Calculated properties

4H-SiC/SiO2 heterostructure formed on the polar faces, O atom (bonded to 1 C at 1.39 Å and 1 Si at 1.64 Å with an angle of 104°; bonded to the added C; 2.0 Å into the amorphous SiO2 from the interface at the C face (000-1) of 4H-SiC) at interstitial C (charge -1; spin moment 1 μB; 1.8 Å into the amorphous SiO2 from the interface at the C face (000-1) of 4H-SiC) in a stack by PBEsol ΔSCF on HSE06 geometries (remark: atoms' shifts narrowly missed their lab check; one small model of the interface; the mean of any spin-split line) → ΔBE(O 1s) vs. the interior mean of defect-free amorphous SiO2 -0.98 eV
dissociation of adsorbed SiH2Cl2 into adsorbed SiHCl2 and H on Cu(111) by r2SCAN+rVV10//rev-vdW-DF2 (remark: the same calculation in rev-vdW-DF2 missed its lab check) → activation energy from the adsorbed reactant 0.03 eV, transition-state energy referenced to the vapour-phase reactant -0.83 eV
S substituting for Ti at the (101) twin boundary in C54 TiSi2, one solute atom per 0.80 nm², with a the shortest axis and c the longest by r2SCAN meta-GGA (remark: not checked against measurements) → ΔE_seg for the lowest-energy segregation site, bulk TiSi2 substitutional reference (negative = attractive) -0.40 eV
isolated Ir adatom on W(100) by r2SCAN+rVV10 (remark: this method missed its lab check on metal adatoms; the program warned about an electronic state; the slab's magnetism may be an artefact) → E_ads (vs. isolated atom, negative = bound) -8.213 eV